According to HSE06 hybrid DFT, a (110)-oriented surface of orthorhombic KO (Cmce, No. 64) (9.6-Å-thick slab) has an electron affinity of 0.72 eV.

According to PBEsol+D3, a (112̄0)-oriented surface of rhombohedral Cd₅SSe₃Te (R3m, No. 160) (6.5-Å-thick slab) has an electron affinity of 3.87 eV.

According to HSE06 hybrid DFT, the (110) surface of Pb4SnSSe4 (I4/m) (13.5 Å film) has an electron affinity of 3.36 eV.

According to HSE06 hybrid DFT, the (100) surface of Sn3Ge2Si (I-4m2) (6.5 Å film, hydrogen-capped) has an electron affinity of 3.22 eV.

According to DFT-LDA, a (001)-oriented surface of tetragonal SnGe₂ (I4₁/amd, No. 141) (9.0 Å film with H-terminated surfaces) has an electron affinity of 4.32 eV.

According to N12-SX, a free-standing 2D crystal of monoclinic Mo₂S₃Te (P2/m, No. 10) (number of layers: 3) (remark: doubtful) has an electron affinity of 4.49 eV.

According to optPBE-vdW, a (010)-oriented surface of monoclinic Ga₂SSe₂ (Cm, No. 8) (7.5-Å-thick slab) has an electron affinity of 4.00 eV.

According to HSE06 hybrid DFT, the (10-10) surface of Cs3ClBr2 (P-3m1) (13.0 Å film) has an electron affinity of 1.52 eV.

At the EV93 level, a free-standing 2D crystal of monoclinic ZrTeS₄ (P2/m, No. 10) (number of layers: 4) shows an electron affinity of 4.33 eV.

According to HSE06 hybrid DFT, a (110)-oriented surface of hollandite-type MnO₂ (20.6-Å-thick slab) (remark: not the ground state) has an electron affinity of 6.88 eV. In experiments on MnO2 (β, P42/mnm), the electron affinity is 5.29 eV (pyrolytic, high vacuum after heat treatment).

According to r2SCAN meta-GGA, the (11-20) surface of Ga4BP4Sb (R3m) (3.8 Å film) has an electron affinity of 3.92 eV.

According to HISS, a (112̄0)-oriented surface of rhombohedral Zn₂CdS₃ (R3m, No. 160) (3.9-Å-thick slab) has an electron affinity of 3.04 eV.

At the HISS level, a neutral S-on-Te antisite in a sheet of Bi2STeI2 (36-atom cell) (remark: doubtful) shows an electron affinity of 4.70 eV.

At the HSE06+D3(BJ) level, a free-standing 2D crystal of monoclinic CrTe₂I (C2/m, No. 12) (number of layers: 2) shows an electron affinity of 4.41 eV.

At the SOGGA level, the (001) surface of BiAlO3 (Pcca) (9.8 Å film) shows an electron affinity of 3.34 eV.

According to vdW-DF3-opt2, a free-standing 2D crystal of trigonal Hf₃S₄Se₂ (P31m, No. 157) (number of layers: 3) (remark: doubtful) has an electron affinity of 5.23 eV.